Calculated properties

r2SCAN run on Au1 Pt2 Zn1 (R-3m, No. 166) finished: 450 nm reflectance = 49 %, 550 nm reflectance = 60 %, 633 nm reflectance = 68 %, 650 nm reflectance = 68 %
r2SCAN+rVV10 shifted to the HSE06 gap run on Ba1 Te3 (P-421m, No. 113) finished: theoretical onset energy in excess of the band gap E_g = 0.22 eV, direct absorption onset at α = 10 μm⁻¹ = 2.14 eV, absorption coefficient at 589 nm from direct transitions = 8.6 per μm, ideal PCE at 0.5 μm absorber thickness (direct transitions only) = 24.6 %
r2SCAN run on C3 Hf2 Nb1 (Pnma, No. 62) finished: absorption cross section per unit volume of a small sphere in water from 400 to 700 nm = 11 μm²/μm³, absorption cross section per unit volume of a small sphere in water from 700 to 1350 nm = 12 μm²/μm³
r2SCAN run on Co4 In1 Nb1 (F-43m, No. 216) finished: unscreened intraband plasma energy = 2.38 eV, energy of the lowest plasmon mode = 15.15 eV, −ε_1/ε_2 at 633 nm = 0.06, absorptance averaged over the solar spectrum in the opaque limit = 38 %, T_lum (film thickness 10 nm) = 21 %, mean ε2 over 800–2500 nm (interband only, no Drude term) = 61
r2SCAN run on Hf1 Ni10 Sc1 (Pmmm, No. 47) finished: Hf quadrupolar coupling magnitude = 2056 MHz, highest-frequency Hf NQR line = 440 MHz
r2SCAN run on Al2 Fe5 W1 (I4/mmm, No. 139) finished: Fermi-level DOS including spin-orbit effects = 0.65 per eV per atom, binding energy per atom relative to free atoms (SOC included) = 4.75 eV atom⁻¹
r2SCAN run on Ba1 La1 Mn1 N4 (P21/m, No. 11) finished: average atomic basin volume of barium from Bader analysis = 25.6 Å3, average atomic basin volume of lanthanum from Bader analysis = 19.0 Å3, average atomic basin volume of manganese from Bader analysis = 7.4 Å3, average atomic basin volume of nitrogen from Bader analysis = 16.5 Å3
r2SCAN run on Ag1 Ir4 Sc5 (P4/mmm, No. 123) finished: ω_p = 3.65 eV, Fermi velocity v_F (rms) = 5.80 ×10⁵ m/s, bulk resistivity × electron mean free path = 23.5 ×10⁻¹⁶ Ω m², lowest free-carrier plasma energy = 3.49 eV, maximum plasma frequency = 3.73 eV, ρλ along the most favorable axis = 22.8 ×10⁻¹⁶ Ω m²
r2SCAN run on In2Ta3S6 (R32) finished: density of states at the Fermi energy = 0.24 per eV per atom
r2SCAN run on Au1 Ba2 Ge3 Mg4 (P-4m2, No. 115) finished: V_zz(Ba) = -3.86 ×10²¹ V/m², asymmetry parameter η of the Ba EFG tensor = 0.58, Ba quadrupolar coupling magnitude = 22.0 MHz, highest-frequency Ba NQR line = 11.6 MHz
r2SCAN run on Ge1 Li2 O6 W1 (R3, No. 146) finished: n(O 2p) per atom summed over filled states = 5.0, barycentre of the filled part of the O 2p band referenced to the valence band edge E_v = -2.05 eV
r2SCAN+rVV10 run on Ca2Sc3Sb4 (P21/c) finished: V_zz(Ca) = -1.84 ×10²¹ V/m², asymmetry parameter η of the Ca EFG tensor = 0.82, Ca quadrupolar coupling magnitude = 1.81 MHz, highest-frequency Ca NQR line = 0.360 MHz
r2SCAN+U run on Ac1 O5 Pu1 (Immm, No. 71) finished: magnitude of m_s(Pu) with SOC = 1.06 Bohr magnetons
r2SCAN+rVV10 run on K2 Se6 Sn2 Zn1 (P4/ncc, No. 130) finished: Sn–Se nearest-neighbor distance = 2.51 Å, Zn–Se nearest-neighbor distance = 2.51 Å, K–Se nearest-neighbor distance = 3.34 Å
r2SCAN run on Ag1 Hf1 N1 Ti2 (P4/mmm, No. 123) finished: lightness (L*) = 76, a* = 2, CIE 1976 b* coordinate = -3, CIELAB chroma C* = 4
r2SCAN+rVV10 run on C3H5CuN4S (P21/c, No. 14) finished: CBM effective mass = 7.70 mₑ
r2SCAN+rVV10 run on Bi2 Si1 Y5 (Pnma, No. 62) finished: density of states at the Fermi energy = 0.70 per eV per atom
r2SCAN run on Ca1 Cu1 Pt1 Si2 (I-4m2, No. 119) finished: interband imaginary permittivity ε″ at 3 eV = 9.4, interband imaginary permittivity ε″ at 5 eV = 6.6
r2SCAN run on Hf4 In3 Ta1 (I4/mmm, No. 139) finished: theoretical fundamental gap including spin–orbit effects = 0.00 eV
r2SCAN run on Cl1 Cu6 Ga1 O8 (Fm-3m, No. 225) finished: cell volume per atom = 11 A^3/atom
r2SCAN+rVV10 run on La4 O1 P2 Sb1 (Cmcm, No. 63) finished: La 5d PDOS at E_F (states/eV/La atom) = 0.70, La 4f PDOS at E_F (states/eV/La atom) = 0.055, Sb 5s PDOS at E_F (states/eV/Sb atom) = 0.003, Sb 5p PDOS at E_F (states/eV/Sb atom) = 0.060, P 3p PDOS at E_F (states/eV/P atom) = 0.045, O 2p PDOS at E_F (states/eV/O atom) = 0.058
r2SCAN run on Sc2 Sn1 Zn2 (P4/mbm, No. 127) finished: Bader partial charge averaged over Sc sites = 1.48 e, Bader partial charge averaged over Zn sites = -1.03 e, Bader partial charge averaged over Sn sites = -0.89 e
r2SCAN run on Ta2MnRu (Fm-3m) finished: interband imaginary permittivity ε″ at 0.5 eV = 60, interband imaginary permittivity ε″ at 0.75 eV = 31, interband imaginary permittivity ε″ at 1 eV = 21, interband imaginary permittivity ε″ at 1.25 eV = 16, interband imaginary permittivity ε″ at 1.5 eV = 17, interband imaginary permittivity ε″ at 2 eV = 28
r2SCAN + spin-orbit coupling run on Ba3(BO3)2 (Pnnm) finished: SOC-induced valence-band spin splitting = 0.00 meV, k-linear spin-splitting coefficient of the valence band = 0.00 eV Å, conduction-band spin splitting Δ_c = 0.00 meV, spin-splitting coefficient α_CB = 0.00 eV Å
r2SCAN run on Zr4CBi2N (P-3m1) finished: unscreened intraband plasma energy = 4.66 eV, lowest unscreened intraband plasma energy over electric-field directions = 3.40 eV, energy of the lowest plasmon mode = 16.95 eV, −ε_1/ε_2 at 633 nm = 0.15, absorptance averaged over the solar spectrum in the opaque limit = 42 %, T_lum (film thickness 10 nm) = 31 %
r2SCAN run on Ti3NTe (Cmcm) finished: Fermi-level DOS including spin-orbit effects = 0.77 per eV per atom
r2SCAN run on SrGa2As2 (P63/mmc) finished: electron DOS effective mass = 0.056 mₑ, N_c at 300 K = 3.3e+17 cm^-3, gap to the next-higher conduction band = 0.67 eV, effective mass of holes = 0.11 mₑ, m*_DOS,h = 0.20 mₑ, valence-band effective DOS at 300 K = 2.3e+18 cm^-3
r2SCAN+U run on Co2 Cr1 O24 P6 Ti3 (R3, No. 146) finished: theoretical E_g^dir = 0.64 eV
r2SCAN+rVV10 run on Na3 Pa1 Te6 Th2 (C2/m, No. 12) finished: V_zz(Th) = -4.28 ×10²¹ V/m², asymmetry parameter η of the Th EFG tensor = 0.70, Th quadrupolar coupling magnitude = 322 MHz, highest-frequency Th NQR line = 89.6 MHz
r2SCAN run on Se2 Sn1 Ta1 (C2, No. 5) finished: resistivity × MFP, worst axis = 44.2 ×10⁻¹⁶ Ω m²
r2SCAN+rVV10 shifted to the HSE06 gap run on Cs1 P2 S5 Sc1 Se2 (C2, No. 5) finished: theoretical onset energy in excess of the band gap E_g = 0.33 eV, direct absorption onset at α = 10 μm⁻¹ = 3.72 eV, absorption coefficient at 589 nm from direct transitions = 0.00 per μm, ideal PCE at 0.5 μm absorber thickness (direct transitions only) = 5.5 %
HSE06 run on CsLi2(SH)3 (P21/m) finished: theoretical band gap = 4.8 eV